hydrogenated amorphous silicon carbon nitride (SiCN:H) with 39 at.% H (model composition Si36N22C28H54), reaction Si-C + CH3OH → Si-OCH3 + H-C of one molecule with one Si-C bond, at one 1.92 Å bond picked for a low transition state, with the attacked Si bonded to 2 N and 2 C, and the leaving C to 1 H and 3 Si at angles of 93°, 102° and 146° to the bond, before the molecule comes
functional: r2SCAN+rVV10
remark: the glass is a bond-switching model
Bader charge of the attacked Si: 2.87 e
Bader charge of the leaving C: -2.11 e

non-crystalline SiC hydrogenated to 42 at.% H (cell formula Si40C44H60), reaction Si-C + NH3 → Si-NH2 + H-C of one molecule with one Si-C bond, at one 1.91 Å bond picked for a low transition state and for a low product, with the attacked Si bonded to 1 H and 3 C, and the leaving C to 1 H and 3 Si at angles of 101°, 103° and 131° to the bond, before the molecule comes
functional: r2SCAN+rVV10
remark: the glass is a bond-switching model
Bader charge of the attacked Si: 2.72 e
Bader charge of the leaving C: -2.05 e